{"compound": "AuCu₂", "space_group": "I4/mmm", "method": "r²SCAN", "calculated energy band gap [eV]": 0.00}
{"compound": "AuCuNi₃Sn₂(010) surface", "space_group": "Cm", "system": "thickness t = 3.9 Å", "method": "HSE06", "calculated energy band gap [eV]": 0.00}
{"compound": "Ba₆PdAg₅(100) surface", "space_group": "Cmmm", "system": "thickness t = 8.4 Å", "method": "HISS", "calculated energy band gap [eV]": 0.00}
{"compound": "Y₅PtZn₄(101) surface", "space_group": "P4/mmm", "system": "thickness t = 6.9 Å", "method": "HSE06", "calculated energy band gap [eV]": 0.00}
{"compound": "HfGa3", "space_group": "Fmmm", "method": "r²SCAN", "calculated energy band gap [eV]": 0.00}
{"compound": "CoGe2", "space_group": "I4/mcm", "system": "(101) surface, 5.6 Å film", "method": "LDA", "calculated energy band gap [eV]": 0.00, "expt.": "bulk CoGe2 (phase not stated): band gap 0 eV (metallic, no gap)"}
{"compound": "NbVSi(001) surface", "space_group": "Pnma", "system": "thickness t = 3.9 Å", "method": "HSEsol", "calculated energy band gap [eV]": 0.00}
{"compound": "Ir₃CuAl₃", "space_group": "Cm", "method": "HSE06", "calculated energy band gap [eV]": 0.00}
{"compound": "CsYCdBr₆(112̄0) surface", "space_group": "P312", "system": "thickness t = 10.7 Å", "method": "HSE06", "calculated energy band gap [eV]": 4.41}
{"compound": "TlHBr₂(100) surface", "space_group": "I4/mcm", "system": "thickness t = 11.0 Å", "method": "HSE06", "calculated energy band gap [eV]": 3.62}
{"compound": "LaScRhSi₂(100) surface", "space_group": "I4̄m2", "system": "thickness t = 8.3 Å", "method": "HISS", "calculated energy band gap [eV]": 0.00}
{"compound": "Mg₂Al₂Se₅", "space_group": "P3̄m1", "system": "isolated sheet, thickness 1 layer", "method": "HSE12s", "calculated energy band gap [eV]": 2.39}
{"compound": "Zr₂PdGe₂(100) surface", "space_group": "P4/mbm", "system": "thickness t = 6.6 Å", "method": "PBEsol", "calculated energy band gap [eV]": 0.00}
{"compound": "Ni₃P(001) surface", "space_group": "Cmcm", "system": "thickness t = 16.4 Å", "method": "HISS", "calculated energy band gap [eV]": 0.00, "expt.": "bulk Ni3P (I-4): band gap 0 eV (a metal, no gap)"}
{"compound": "Cd4ZnSTe4", "space_group": "C2", "method": "HSE06", "calculated energy band gap [eV]": 1.47}
{"compound": "La₃Cu", "space_group": "Pnma", "method": "HISS", "calculated energy band gap [eV]": 0.00}
{"compound": "Nb₅Mo₄(101̄0) surface", "space_group": "P3̄m1", "system": "thickness t = 7.8 Å", "method": "PBEsol", "calculated energy band gap [eV]": 0.00}
{"compound": "SrSnS₃(112̄0) surface", "space_group": "R3̄", "system": "thickness t = 13.6 Å", "method": "HSE06", "calculated energy band gap [eV]": 2.28}
{"compound": "ZrGe", "space_group": "Cmcm", "system": "(010) surface, 15.1 Å film", "method": "HSEsol+SOC", "calculated energy band gap [eV]": 0.00, "expt.": "bulk ZrGe (Pnma): band gap 0 eV (metallic, no gap)"}
{"compound": "HgZn2Te3", "space_group": "I-4m2", "system": "(100) surface, 8.8 Å film", "method": "HSE12", "calculated energy band gap [eV]": 2.20}
{"compound": "Ba2CaNi3Sn3Ge6", "space_group": "Fmm2", "method": "rMS-RPBEl", "calculated energy band gap [eV]": 0.00}
{"compound": "ScO(112̄0) surface", "space_group": "R3̄m", "system": "thickness t = 8.2 Å", "method": "r2SCAN+D3(BJ)-ATM", "calculated energy band gap [eV]": 0.00}
{"compound": "VIr₂Zn(110) surface", "space_group": "P4/mmm", "system": "thickness t = 9.9 Å", "method": "r2SCAN+SOC", "calculated energy band gap [eV]": 0.00}
{"compound": "Mg₂NiO₃(112̄0) surface", "space_group": "P3̄m1", "system": "thickness t = 7.5 Å", "method": "HSE06", "calculated energy band gap [eV]": 2.51}
{"compound": "Ti₆CN₂O₃(100) surface", "space_group": "C2/m", "system": "thickness t = 6.4 Å", "method": "PBEsol", "calculated energy band gap [eV]": 0.00}
{"compound": "Au2AgAl", "space_group": "P4/mmm", "system": "(110) surface, 6.6 Å film", "method": "HISS", "calculated energy band gap [eV]": 0.00}
{"compound": "W₂MoSiC₄(112̄0) surface", "space_group": "P3m1", "system": "thickness t = 6.2 Å", "method": "LDA", "remark": "doubtful: the cells may differ in a second way, such as a distortion that only some of them made, so their differences needn't come from the stated change", "calculated energy band gap [eV]": 0.00}
{"compound": "LaNi₂SbC", "space_group": "Cmcm", "method": "HSE03", "calculated energy band gap [eV]": 0.00}
{"compound": "Bi₂Sb₄O₈BrCl", "space_group": "I4/mmm", "method": "HSE06", "calculated energy band gap [eV]": 1.50}
{"compound": "CsTl₂NbTe₄(100) surface", "space_group": "I4̄2m", "system": "thickness t = 16.4 Å", "method": "HISS", "calculated energy band gap [eV]": 2.08}
{"compound": "Cu3VSeS3", "space_group": "R3m", "method": "HSE06", "calculated energy band gap [eV]": 2.02}
{"compound": "Sc6As2S", "space_group": "C2/m", "system": "(110) surface, 3.5 Å film", "method": "r²SCAN", "calculated energy band gap [eV]": 0.00}